Calculated properties

Within WC, tetragonal Pd₂AuIn intermetallic [P4/mmm] is found to have a C13 of 143.9 GPa, a C33 of 214.6 GPa, a C44 of 86.96 GPa, a Poisson's ratio (Voigt–Reuss–Hill average) of 0.338, a polycrystalline longitudinal sound velocity of 4.303 km s⁻¹ and a polycrystalline shear wave velocity of 2.131 km s⁻¹.
tetragonal Mn₅CoPd₃Pt intermetallic [P4mm] was studied in HSE06, where its magnetic moment per atom equals 2.37 μB per atom.
Within r2SCAN, Fe4AlSi3 [P4/mmm] (-1.6% biaxial strain in the (100) plane) is found to have a length of lattice vector c of 5.417 Å, a mass density of 6.838 g/cc, a mean nearest-neighbour distance of 2.332 Å, a minimum distance from Al to its nearest neighbors of 2.365 Å, a maximum distance from Al to its first-shell neighbors of 2.403 Å and a relative change in the (100) interplanar spacing of 0.990 %.
Within HSE12s, orthorhombic TaNb₃Pt₈ intermetallic [Immm] is found to have an average DOS within approximately ±0.4 eV of the Fermi level of 0.328 states/eV per atom.
Within vdW-DF3-opt1, orthorhombic ZnAl₅ intermetallic [Cmmm] (keeping the ZnGa₅ lattice) is found to have an average DOS within approximately ±0.2 eV of the Fermi level of 0.402 states/eV per atom.
hexagonal zirconium cobalt germanide ZrCo₆Ge₆ [P6/mmm] was studied in r2SCAN+rVV10, where its calculated E_gap equals 0.00 eV.
monoclinic Sc₂Cr₂CSi₂ [C2/m] was studied in PBEsol+DMFT, where its largest paramagnetic-state d-shell local moment at long times equals 0.175 μ_B, its largest instantaneous d-shell magnetic moment equals 1.913 μ_B and its ratio of the quasiparticle effective mass to the band mass equals 1.183.
tetragonal PdGa₆ intermetallic [P4/mmm] was studied in SOGGA, where its ΔEf equals -0.16 eV/atom.
monoclinic Nb₈Ni₃Pd intermetallic [C2/m] was studied in HISS+SOC, where its calculated E_gap equals 0.00 eV.
orthorhombic Al₂STe₂ [Imm2] was studied in TPSS, where its hole eff. mass (directional harmonic avg.) equals 0.604 m_e.
BaSrZn2Sn2 [P-3m1] (-2.4% biaxial strain in the (0001) plane) was studied in rMS-RPBEl, where its calculated E_gap equals 0.00 eV.
Within PBEsol, hexagonal manganese germanide Mn₂Ge [P6₃/mmc] (AFM, alternating (112̄0) planes) is found to have an average volume per atom of 12.2 Å³ per atom.
Within HSE12s+SOC, monoclinic niobium vanadium carbide Nb₂V₂C₃ [C2/m] is found to have an average DOS within approximately ±0.2 eV of the Fermi level of 0.373 states/eV per atom.
Within PBEsol, hexagonal Mg₂CdBN₃ [P6₃/mmc] is found to have a K0 of 105 GPa.
Within HSE06, rhombohedral HfSn₃S₇Se [R3m] is found to have a ΔEf of -0.69 eV/atom.
Within MACE-MPA-0 (machine-learned potential), cubic lanthanum pyrosilicate [Fd3̄m] is found to have a lowest optical-branch frequency at the BZ center (negative for an imaginary mode) of 51.41 cm^-1.